Simulation summary

r²SCAN run on BaPd3Ga (space group Cm) finished: average QTAIM charge of Ba = 1.24 e, average QTAIM charge of Pd = -0.54 e, average QTAIM charge of Ga = 0.39 e
r2SCAN+rVV10 run on MgInGaSe₄ (space group No. 82) finished: average QTAIM charge of Mg = 1.64 e, average QTAIM charge of In = 1.12 e, average QTAIM charge of Ga = 1.08 e, average QTAIM charge of Se = -0.96 e
r2SCAN+rVV10 run on In₃Bi (space group No. 123) finished: average QTAIM charge of In = 0.10 e, average QTAIM charge of Bi = -0.30 e
r²SCAN run on YZrGe4 (space group Amm2) finished: average QTAIM charge of Y = 1.62 e, average QTAIM charge of Zr = 1.50 e, average QTAIM charge of Ge = -0.78 e
r2SCAN+rVV10 run on K2Na2ThSe4 (space group C2/m) finished: average QTAIM charge of K = 0.81 e, average QTAIM charge of Na = 0.83 e, average QTAIM charge of Th = 2.26 e, average QTAIM charge of Se = -1.38 e
r2SCAN+rVV10 run on EuTc₂O₈ (space group No. 164) finished: average QTAIM charge of Eu = 1.95 e, average QTAIM charge of Tc = 2.59 e, average QTAIM charge of O = -0.89 e
r²SCAN run on SrPdGe (space group No. 198) finished: average QTAIM charge of Sr = 1.39 e, average QTAIM charge of Pd = -1.00 e, average QTAIM charge of Ge = -0.39 e
r2SCAN+U run on AlVO₃ (space group No. 62) finished: average QTAIM charge of Al = 2.59 e, average QTAIM charge of V = 1.93 e, average QTAIM charge of O = -1.51 e